Simulation summary

With DFT-PBEsol, we obtain for S on W's site at the 1/2⟨111⟩ screw dislocation in W (Im-3m) (Burgers vector 1/2⟨111⟩, line along ⟨111⟩, one defect per 8.2 Å of line) a bulk value of the shortest S bond length of 2.48 Å and a Löwdin partial charge of S in bulk material of 0.04 e.
Calculations on S interstitial at the 1/2⟨110⟩ edge dislocation in Cu (Fm-3m) (Burgers vector b = 1/2⟨110⟩, ξ = ⟨112⟩, glide on (111), linear defect density of 1 per 8.7 Å) with DFT-PBEsol yield a shortest bond length of S at the dislocation core of 2.15 Å, a Löwdin atomic charge of S at the dislocation core of -0.66 e, a separation between the most favourable binding site and the centre of the dislocation core of 1.0 Å and a Voronoi excess volume of its most favourable core site before segregation of 3.1 %.